Calculations on orthorhombic Ta2BN [Cmcm, orthorhombic] with DFT-r2SCAN yield a magnetic moment per atom of 0.0 μ_B/atom.
With r2SCANh, we obtain for MgZrN2 [R-3m] an average volume per atom of 11 A^3/atom.
With DFT-r2SCAN, we obtain for Ni6RuZn [I41/amd] a formation energy of 0.0 eV atom⁻¹.
Calculations on chalcopyrite AgAlS2 [I-42d, tetragonal] with HSE06's gap, shifted by Allen-Heine-Cardona theory (r2SCAN) and a learned potential's expansion (of a structure that only it relaxed) yield a renormalised energy gap at 300 K based on r2SCAN phonons of 2.93 eV.
Calculations on monoclinic PbGaF7 [P21, monoclinic] with DFT-HSE06 yield a computed energy band gap of 3.5 eV.
With DFT-r2SCAN, we obtain for orthorhombic Co2NiGe3 [Cmmm, orthorhombic] a bulk modulus K of 171 GPa.
With DFT-r2SCAN, we obtain for tetragonal Sc3In(AsO4)4 [P-4m2, tetragonal] a magnetic moment per atom of 0.0 μ_B/atom.
Calculations on hexagonal RbZnF3 with DFT-HSE06 yield a computed min. direct gap of 6.74 eV and a computed E_gap with SO coupling of 6.73 eV.
Calculations on orthorhombic RhSn10Ge4SbO32 [Fmm2, orthorhombic] with DFT-HSE06 yield a computed energy band gap of 1.9 eV.
Calculations on tetragonal Ta5Ru14Sn9 [I4/mmm, tetragonal] with DFT-r2SCAN yield a calculated density of 12.43 g cm⁻³, a signed distance to the hull of all other phases (positive above) of 34 meV per atom, an energy of cohesion of 5.87 eV atom⁻¹ and a total density of states (TDOS) at EF of 0.27 per eV per atom.
With DFT-r2SCAN, we obtain for Ga2GeO5 [Pnnm] a rigidity modulus of 63 GPa and a modulus of elasticity in tension of 163 GPa.
Calculations on orthorhombic LiBa3Cu2Se3F3 [Pmmn, orthorhombic] with DFT-HSE06 yield an average volume per atom of 21 A^3/atom.
With the study of doping limits (r2SCAN, against HSE06's band edges), we obtain for tetragonal Ag2CdSiS4 [I-4, tetragonal] a p-type Fermi-level pinning energy above the valence-band maximum of 0.38 eV, an n-type doping limit below the conduction band minimum of 0.85 eV and a lower of the two doping limits, each measured into the gap from its band edge of 0.38 eV.
With DFT-r2SCAN, we obtain for cubic MgGa5O8 [F-43m, cubic] a magnetic moment per atom of 0.0 μ_B/atom.
Calculations on trigonal NaTi5O4 [P-3m1, trigonal] (compare: mixture) with DFT (LDA) yield a LDA equilibrium volume of 10.90 A^3/atom and a LDA formation energy of -2.360 eV atom⁻¹.
With r2SCAN+U, we obtain for Ba2CdMnO4 [P3121] a magnetic moment per atom of 0.0 μ_B/atom.
Calculations on trigonal YCd2AsSe2 [P-3m1, trigonal] with r2SCANh yield a computed min. direct gap of 0.83 eV, a calculated density of 5.45 g cm⁻³ and a signed distance to the hull of all other phases (positive above) of 27 meV per atom.
Calculations on monoclinic Al17P18H3 [Cm, monoclinic] with DFT-r2SCAN yield a bulk modulus K of 80 GPa.
Calculations on orthorhombic LiGeVO4 [Imma, orthorhombic] with r2SCAN+U yield a computed min. direct gap of 1.59 eV.
With DFT-r2SCAN, we obtain for NaLi5Ni6Sn6 [P21/m] a magnetic moment per atom of 0.0 μ_B/atom.
With r2SCAN+rVV10, we obtain for cubic Sc3Ru4Bi [Im-3m, cubic] an average volume per atom of 16 A^3/atom.
Calculations on monoclinic Rb5Ti8O18 [Pm, monoclinic] with DFT-r2SCAN yield an average volume per atom of 14 A^3/atom.
Calculations on the (100) surface of BiIrSe [P213] with the study of adsorption in HSE06+D4 (starting from r2SCAN+rVV10's structures) (remark: at this coverage) yield a H adsorption energy (HSE06+D4) of -0.63 eV.
Calculations on YZn3P3 [P63/mmc] with DFT-r2SCAN yield a calculated density of 4.63 g cm⁻³, a signed distance to the hull of all other phases (positive above) of -17 meV per atom and an energy of cohesion of 3.42 eV atom⁻¹.